Computed values

| Compound | Symmetry | System | Functional | Remark | Result |
|---|---|---|---|---|---|
| TiN | - | with the lattice vectors of HfN | PBEsol | - | average distance from each atom to its closest neighbor 2.251 Å; average nearest-neighbor distance at the 6-coordinate Ti site 2.251 Å |
| hexagonal NbC | P-6m2, No. 187 | with the lattice vectors of WC | PBEsol | - | average distance from each atom to its closest neighbor 2.191 Å; average nearest-neighbor distance at the 6-coordinate Nb site 2.191 Å |
| hexagonal AgCoO2 | P63/mmc, No. 194 | with the lattice vectors of AgInO2 | PBEsol | - | average distance from each atom to its closest neighbor 2.132 Å; average nearest-neighbor distance at the 6-coordinate Co site 2.091 Å |
| Nb2CSi | P-6m2 | on the lattice of W2CSi | PBEsol | - | average distance from each atom to its closest neighbor 2.278 Å; average nearest-neighbor distance at the 3-coordinate Nb site 2.186 Å |
| cubic ScPd3 | Pm-3m, No. 221 | with the lattice vectors of TiPd3 | PBEsol | - | average distance from each atom to its closest neighbor 2.734 Å; average nearest-neighbor distance at the 12-coordinate Sc site 2.734 Å |
| trigonal SrGaSiH | P3m1, No. 156 | with the lattice vectors of BaGaSiH | PBEsol | - | average distance from each atom to its closest neighbor 2.140 Å; average nearest-neighbor distance at the 3-coordinate Sr site 2.506 Å |
| HfTiN2 | P-6m2 | on the lattice of HfZrN2 | PBEsol | - | average distance from each atom to its closest neighbor 2.254 Å; average nearest-neighbor distance at the 6-coordinate Ti site 2.242 Å |
| ZnTe | - | +1% (111) biaxial strain, out-of-plane dimension fixed | PBEsol | - | average distance from each atom to its closest neighbor 2.638 Å; shortest center-to-vertex distance in the Zn coordination polyhedron 2.638 Å; maximum distance from Zn to its first-shell neighbors 2.646 Å |
| CaPd2Si2 | I4/mmm | on the lattice of CaPd2As2 | r²SCAN | - | average distance from each atom to its closest neighbor 2.665 Å; average nearest-neighbor distance at the 5-coordinate Si site 2.515 Å |
| Ta2RhAl5 | P4/mmm | on the lattice of W2RhAl5 | PBEsol | - | average distance from each atom to its closest neighbor 2.690 Å; average nearest-neighbor distance at the 12-coordinate Ta site 2.755 Å |
| tetragonal ZrS | P4/nmm, No. 129 | shear strain of +4.5% between the [100] and [001] directions | PBEsol | - | average distance from each atom to its closest neighbor 2.580 Å; shortest center-to-vertex distance in the Zr coordination polyhedron 2.580 Å; maximum distance from Zr to its first-shell neighbors 2.771 Å |
| CuAl | P63/mmc | on the lattice of AgAl | PBEsol | - | average distance from each atom to its closest neighbor 2.769 Å; average nearest-neighbor distance at the 12-coordinate Cu site 2.847 Å |
| tetragonal LiGaO2 | I41/amd, No. 141 | with the lattice vectors of LiInO2 | PBEsol | - | average distance from each atom to its closest neighbor 2.019 Å; average nearest-neighbor distance at the 6-coordinate Ga site 2.115 Å |
| rhombohedral Al4P3Sb | R3m, No. 160 | with the lattice vectors of Al4P3As | r²SCAN | - | average distance from each atom to its closest neighbor 2.349 Å; average nearest-neighbor distance at the 4-coordinate Sb site 2.531 Å |
| mixed-valence perovskite CsAuCl3 | - | - | PBEsol | doubtful | average distance from each atom to its closest neighbor 2.592 Å; average distance from the Cl site to its first coordination shell 2.320 Å |
| Ir | - | shear strain of +6.75% between the [001] and [110] directions | PBEsol | - | average distance from each atom to its closest neighbor 2.644 Å; shortest center-to-vertex distance in the Ir coordination polyhedron 2.644 Å; maximum distance from Ir to its first-shell neighbors 2.773 Å |
| cubic HfNiGe | F-43m, No. 216 | with the lattice vectors of TiNiGe | PBEsol | - | average distance from each atom to its closest neighbor 2.421 Å; average nearest-neighbor distance at the 4-coordinate Hf site 2.421 Å |
| tetragonal SnSi5 | I-4m2, No. 119 | with the lattice vectors of GeSi5 | PBEsol | - | average distance from each atom to its closest neighbor 2.340 Å; average nearest-neighbor distance at the 4-coordinate Sn site 2.482 Å |
| anti-NiAs-type NbN | - | +2.4% (0001) biaxial strain, out-of-plane dimension fixed | PBEsol | - | average distance from each atom to its closest neighbor 2.226 Å; shortest center-to-vertex distance in the N coordination polyhedron 2.226 Å; maximum distance from N to its first-shell neighbors 2.226 Å |
| rock-salt PbTe | Fm-3m, No. 225 | +1.5% (001) biaxial strain, out-of-plane dimension fixed | PBEsol | - | average distance from each atom to its closest neighbor 3.222 Å; shortest center-to-vertex distance in the Te coordination polyhedron 3.222 Å; maximum distance from Te to its first-shell neighbors 3.270 Å |
| tetragonal InScN2 | P-4m2, No. 115 | with the lattice vectors of InGaN2 | PBEsol | - | average distance from each atom to its closest neighbor 2.035 Å; average nearest-neighbor distance at the 4-coordinate Sc site 2.018 Å |
| rhombohedral NaNCO | R3m, No. 160 | +1.5% (0001) biaxial strain, out-of-plane dimension fixed | r²SCAN | - | average distance from each atom to its closest neighbor 1.509 Å; shortest center-to-vertex distance in the N coordination polyhedron 1.187 Å; maximum distance from N to its first-shell neighbors 1.187 Å |
| tetragonal MoTaW2 | P4mm, No. 99 | with the lattice vectors of TiTaW2 | PBEsol | - | average distance from each atom to its closest neighbor 2.746 Å; average nearest-neighbor distance at the 14-coordinate Mo site 2.939 Å |
| TaNbB2 | P-6m2 | on the lattice of TaNbC2 | r²SCAN | - | average distance from each atom to its closest neighbor 2.134 Å; average nearest-neighbor distance at the 5-coordinate B site 2.166 Å |